First-principles data

Within r²SCAN+D3(BJ), C22H18Cl2N2Pd in #2 (at 2 GPa) is found to have a frequency of the lowest Γ-point optical mode (negative values denote imaginary frequencies) of 63.31 1/cm.